Simulation summary

Within r2SCAN+rVV10, ZnEt2 adsorbed on fluorinated wurtzite ZnO(0001), with 5.6 bridging F per nm² (molecular adsorbate, areal density 0.92 nm⁻²) (remark: the slab has an unscreened polarization field; a bond of the surface opens) is found to have a nearest adsorbate Zn–surface Zn bond distance of 2.52 angstrom, a closest bonding distance of adsorbate C to surface Zn of 2.25 angstrom, a closest bonding distance of adsorbate Zn to surface F of 1.96 angstrom, a largest Zn-C bond length change upon adsorption of 0.127 angstrom and a largest C-H bond length change upon adsorption of 0.014 angstrom.